DFT results

WC gives CdO4Zn3 in P-43m (remark: doubtful: the gap is so narrow that the bands may be inverted) a hole effective mass m_h* harmonically averaged over directions of 0.173 mₑ. GGA-PBEsol predicts that Al2B2N5Y in Imm2 has a hole effective mass m_h* harmonically averaged over directions of 1.505 mₑ. r²SCAN-L gives O8PbSnSrTi2 in Cm a hole effective mass m_h* harmonically averaged over directions of 1.023 mₑ. rVV10 gives Al4S4TeSe in Cm a hole effective mass m_h* harmonically averaged over directions of 0.398 mₑ, a Voigt–Reuss–Hill shear modulus of 17.04 GPa, an E_VRH of 43.02 GPa, a maximum zone-centre phonon frequency ω_max of the modelled cell of 463.2 1/cm, an Al2S2Se–Al2S2Te mixing energy (C2/m endmembers as reference) of 3.694 meV per atom and a Poisson's ratio ν_H in the Hill approximation of 0.263.